DFT results

1. Ge4SeS3 (P-1), C on S's site, an ordered alloy, on the 2i site with 3 Ge neighbours at a mean 2.43 Å: DD-RSH-CAM dNN(C–Ge) at q = -2 2.02 angstrom, Δr(C) from the lattice site, q = -2 0.28 angstrom